With r2SCAN, for the best-conducting or the mean polarisation, we obtain for TaW2O7F2 in C2 a lowest plasmon energy (best-conducting or mean polarization) of 1.56 eV.
With PBEsol, for the best-conducting or the mean polarisation, we obtain for Ti₂Nb₂W₃Si₄N₁₃ in P3m1, trigonal (wavelength: 555, thickness: 200) a lowest plasmon energy (best-conducting or mean polarization) of 1.92 eV.
Calculations on Sr₂NbO₄ in I4/mmm, tetragonal with r2SCAN+rVV10, for the best-conducting or the mean polarisation yield a lowest plasmon energy (best-conducting or mean polarization) of 1.73 eV.
Calculations on 6R-TaS₂ with r2SCAN+rVV10, for the best-conducting or the mean polarisation (remark: above a zero of ε1 at 1.35 eV that is too damped to count) yield a lowest plasmon energy (best-conducting or mean polarization) of 21.74 eV.
With r2SCAN, for the best-conducting or the mean polarisation, we obtain for C49 HfSi₂ in Cmcm, orthorhombic (remark: above a zero of ε1 at 0.90 eV that is too damped to count) a lowest plasmon energy (best-conducting or mean polarization) of 19.02 eV.
With r2SCAN, for the best-conducting or the mean polarisation, we obtain for CaTi₂O₄ in Cmcm, orthorhombic a lowest plasmon energy (best-conducting or mean polarization) of 2.22 eV.
Calculations on cubic BaMoO₃ with r2SCAN, for the best-conducting or the mean polarisation yield a lowest plasmon energy (best-conducting or mean polarization) of 2.33 eV.
Calculations on MoO2F in P4/mmm with r2SCAN, for the best-conducting or the mean polarisation yield a lowest plasmon energy (best-conducting or mean polarization) of 2.27 eV.
With r2SCAN, for the best-conducting or the mean polarisation, we obtain for Ba₄Bi₃CdO₁₂ in R-3c, rhombohedral (wavelength: 555, thickness: 200) a lowest plasmon energy (best-conducting or mean polarization) of 1.06 eV and a ħω at interband Im ε = 1 (best-conducting or mean polarization) of 0.84 eV.
Calculations on Ni₂SbTe₂ in P6₃/mmc, hexagonal with r2SCAN, for the best-conducting or the mean polarisation (remark: above a zero of ε1 at 0.94 eV that is too damped to count) yield a lowest plasmon energy (best-conducting or mean polarization) of 17.91 eV.
Calculations on Rb₁₁Ag₃O₅ in R3m, rhombohedral with r2SCAN+rVV10, for the best-conducting or the mean polarisation yield a lowest plasmon energy (best-conducting or mean polarization) of 1.83 eV.
With r2SCAN+rVV10, for the best-conducting or the mean polarisation, we obtain for LiMgIrSn in F-43m, cubic a lowest plasmon energy (best-conducting or mean polarization) of 3.31 eV.